| Compound | Case | Theory | Remark | Shortest bond length between an Si atom of the adsorbate and an Ni atom of the surface [Å] |
|---|---|---|---|---|
| SiH3 adsorbed on bare NiSi(010), in the setting Pnma, whose b is the shortest axis | coverage 0.89 per nm², intact | RPBE | the thin slab distorts; the surface is metastable, as it has a lower form; at best metastable, as a reacted form is lower in r2SCAN+rVV10 | 2.36 |